When a complex of sulfur on a lattice site and hydrogen in an interstitial position (S_Si–H_i) in c-Si (charge 0, spin 1/2, about C3v symmetry, nucleus: S with 3 Si at 2.33 to 2.34 Å, part of the defect, 2.33 Å from the atom with the most spin) is calculated with HSE06 hybrid DFT (remark: the cell is far too small for this state), the quadrupole coupling constant (QCC) eQV_zz/h for sulfur-33 is 24.2 MHz, the asymmetry parameter η is 0.00, the ∫(ρ↑ − ρ↓) dV over the atom's Voronoi cell is 0.043 electrons, the site-projected net spin of s character (PAW sphere) is 0.030 electrons, the p-orbital spin population in the atom's PAW sphere is -0.003 electrons and the Nd↑ − Nd↓ in the atom's PAW sphere is 0.003 electrons.
When a complex of a copper-on-zinc substitution and a sulfur-on-oxygen substitution (CuZn–SO) in wurtzite ZnO (charge +1, spin 1, about Cs symmetry, nucleus: S with 1 Cu at 2.24 Å and 3 Zn at 2.29 Å, part of the defect, 2.24 Å from the atom with the most spin) is calculated with PBEsol on HSE06 geometries (remark: another electronic state than HSE06's), the quadrupole coupling constant (QCC) eQV_zz/h for sulfur-33 is -16.2 MHz and the ∫(ρ↑ − ρ↓) dV over the atom's Voronoi cell is 0.309 electrons.
When Mg on Si's site next to S on O's site in alpha-quartz SiO2 (P3221) (charge -1, spin 1/2, about C1 symmetry, nucleus: S with 1 Si at 2.08 Å and 1 Mg at 2.53 Å, part of the defect and with the most spin) is calculated with HSE06 hybrid DFT (remark: the sign means little, as η is near 1), the quadrupole coupling constant (QCC) eQV_zz/h for sulfur-33 is -37.9 MHz and the asymmetry parameter η is 0.95.
We ran HSE06 hybrid DFT on a complex of a sulfur-on-oxygen substitution and a titanium-on-hafnium substitution (SO–TiHf) in monoclinic HfO2 (charge +1, spin 1/2, on the O site with 3 Hf at a mean 2.08 Å, about C1 symmetry, nucleus: S with 1 O at 2.27 Å, 1 Ti at 2.32 Å and 3 Hf at 2.49 to 2.87 Å, part of the defect and with the most spin) (remark: this charge is never the stable one) and found that its quadrupole coupling constant (QCC) eQV_zz/h for sulfur-33 is -31.8 MHz, its asymmetry parameter η is 0.20, its ∫(ρ↑ − ρ↓) dV over the atom's Voronoi cell is 0.507 electrons, its site-projected net spin of s character (PAW sphere) is 0.016 electrons, its p-orbital spin population in the atom's PAW sphere is 0.324 electrons and its Nd↑ − Nd↓ in the atom's PAW sphere is 0.006 electrons.